formula	symmetry	theory	rigidity modulus [GPa]	Young's modulus (Y) [GPa]
CsLa2PS2	P63/mmc	r²SCAN+rVV10	27	69
natisite-type GeLi<sub>2</sub>O<sub>5</sub>Ti	-	r²SCAN+rVV10	58	147